[r2SCAN+rVV10] α-cristobalite SiO2(101) with 4.9 single silanols per nm², band of the bend of OH bonded to Hf and Zr (mixed with the Zr-O stretch of OH bonded to Hf and Zr; torsion of OH bonded to Si; the 2nd highest in wavenumber of 3 such; one mode per cell) at the reacting site after the step Zr-O-H* + HfCl4 → Zr-O-HfCl3* + HCl (earlier: ZrCl4 binds at O-H and loses Cl as HCl, then H2O replaces the grafted group's Cl with OH, releasing HCl (three times)), 1.6 nm² cell (remark: such values missed their lab check in r2SCAN+rVV10; the product may have lower forms; less sure, as it couples to atoms that were held): harmonic vibrational frequency = 524 1/cm